## BaSn2O3 (C2/c), holes
HSE06+SOC results
Seebeck coefficient at 300 K (doping 1e+18 per cm³): 544 μV/K
Seebeck coefficient at 300 K (doping 1e+19 per cm³): 346 μV/K
Seebeck coefficient at 300 K (doping 1e+20 per cm³): 154 μV/K
Seebeck coefficient at 300 K (doping 1e+21 per cm³): 33 μV/K

## AlAuTe₂ (No. 72)
HSE06+SOC results
undoped Seebeck coefficient with scattering by density of states (900 K): -501 μV/K

## GaCa₆N₅ (No. 193), calculated at 600 K
r2SCAN results
lattice thermal conductivity within one 100 nm grain (a): 1.8 W/(m K)
lattice thermal conductivity within one 100 nm grain (b): 1.8 W/(m K)
lattice thermal conductivity within one 100 nm grain (c): 2.0 W/(m K)

## SrSnO3 (R-3c)
r2SCAN results
strongest infrared line: 319 cm-1
strongest infrared line's intensity: 1023 km/mol
total infrared intensity: 3684 km/mol
highest polar longitudinal frequency: 745 cm-1

## rock-salt cerium nitride, calculated at 600 K
r2SCAN results
median free path (heat carriers): 22 nm
median speed (heat carriers): 2.7 km/s
median lifetime (heat carriers): 7.4 ps

## YLu₇O₁₂ (No. 24)
r2SCAN results
mean phonon frequency (Lu): 142 cm-1
mean phonon frequency (Y): 209 cm-1
mean phonon frequency (O): 423 cm-1

## IrBaP (No. 198)
r2SCAN results
phonon-limited resistivity at 300 K: 58.0 μΩ cm

## Ca2HfTiO6 (P21/c)
r2SCAN results
highest phonon frequency: 802 cm-1
mean phonon frequency: 335 cm-1
Debye temperature of the mean phonon frequency: 643 K
widest phonon gap: 184 cm-1
zero point energy: 62.3 meV/atom
isochoric specific heat at 298 K: 0.490 J/(g K)

## Ge₈Te₇Se (No. 160)
HSE06+SOC results
undoped Seebeck coefficient (a, 300 K): 529 μV/K
undoped Seebeck coefficient (a, 600 K): 337 μV/K
undoped Seebeck coefficient (a, 900 K): 229 μV/K
undoped Seebeck coefficient (c, 300 K): -379 μV/K
undoped Seebeck coefficient (c, 600 K): -170 μV/K
undoped Seebeck coefficient (c, 900 K): -103 μV/K

## Cd₂TeSe (No. 115)
r2SCAN+rVV10 results
remark: without LO-TO splitting
highest zone-center phonon frequency: 170 cm-1

## Mg₃BaGeN₄ (No. 8), calculated at 600 K
r2SCAN results
lattice thermal conductivity (a): 2.9 W/(m K)
lattice thermal conductivity (b): 4.8 W/(m K)
lattice thermal conductivity (c): 2.8 W/(m K)

## MgY₆Si₂S₁₄ (No. 143)
r2SCAN results
nearest neighbours (Si–S): 2.09 Å
nearest neighbours (Mg–S): 2.55 Å
nearest neighbours (Y–S): 2.74 Å